We ran r²SCAN on MnCo2ZnC (space group P4/mmm) and found that its ρλ product along the least favorable axis is 21.9 ×10⁻¹⁶ Ω m² and its transport spin polarisation is 10 %.